First-principles data

Formula, Space group, Theory, Heat of formation [eV atom⁻¹]
Zr2Ti4VN7, Imm2, DFT (r2SCAN), -1.77
GaIn7Se5S3, "Pm, monoclinic", SevenNet-0+D3(BJ) (machine-learned potential), -0.54
SnSr2Ba3S6, "C2, monoclinic", SOGGA, -1.81
PbClBr, "Pnma, orthorhombic", DFT (r2SCAN), -1.31